Simulation summary

[r2SCAN+rVV10] K2TiS3 (space group C2/c, #15): shear elastic modulus = 13 GPa, Young's modulus = 33 GPa
[r2SCAN+U+rVV10] Fe2Si4O11 (space group P-1, #2): shear elastic modulus = 33 GPa, Young's modulus = 84 GPa
[r2SCAN] Ca2Mg3AgAs4 (space group P-3m1, #164), neutral vacant calcium site, Ca-rich: energy of formation = 5.10 eV
[HSE06] Si3C3H4 (space group Imm2): calculated bandgap energy = 3.51 eV
[r2SCAN] Cu13Ta6Nb6O36 (space group C2/m), (11-1) surface: surface energy = 0.67 J/m²
[r2SCAN] Nb3AsS3 (space group P63/m, #176): ΔEf = -1.13 eV atom⁻¹
[r2SCAN+rVV10] rhombohedral calcium monouranate, (01-12) surface plane: ionization potential (IP) = 6.85 eV
[G₀W₀@r2SCAN] Tm4MgC2S2Br2 (space group P-3m1, #164), against: TiO2 (remark: 4f levels left out): calculated QP gap at the G0W0 level = 1.63 eV